{"compound": "YGeBi(001) surface", "space_group": "No. 63", "system": "film 6.2 angstroms in thickness", "method": "DFT-r2SCAN", "remark": "doubtful", "work function Φ [eV]": 4.15}